Calculated properties

With r2SCAN+rVV10, without spin-orbit coupling, averaged at 300 K, over all directions, we obtain for AlAsO3 (R-3, No. 148) an avg. m_h* of 1.24 m_0.